zinc-blende InAs in F-43m, interstitial Zn, charge +2 / PBEsol / d_Zn–As (4 nearest As) 2.61 Å / d_Zn–In (6 nearest In) 3.18 Å